First-principles data

short-circuited TiN(111)/AlN(0001)/TiN(111) capacitor with a wurtzite film and Ti-terminated electrodes, 8 cation planes thick, rock-salt TiN strained to fit the film, abrupt single-domain model, with 1 N added for each outermost cation at its top interface, polarized away from the top interface, at the interface that the polarization points toward | r2SCAN+rVV10 (remark: not checked against measurements; an electrode reconstructed; the film reconstructed here) | areal density of Al(film)–Ti(electrode) contacts 36.0 per nm² | minimum Al(film)–Ti(electrode) interatomic distance d_min 2.86 Å | average Al(film)–Ti(electrode) bond length 2.87 Å